clean Cu(111), reaction HfI4 → HfI3* + I* at a full inhibitor layer of pyridine (bound by pyridine → C5H4N* + ½ H2; 4.7 per nm²), in-plane cell area 1.48 nm²; r²SCAN+rVV10 (remark: the inhibitors move aside, over an unknown barrier); TS bond length of the reacting Hf–I pair 3.63 angstrom; TS bond length of the reacting I–Cu pair 3.04 angstrom